First-principles data

formula	symmetry	functional	bulk modulus K [GPa]
InFeO3	#221	PET-OMat-S (machine-learned potential)	135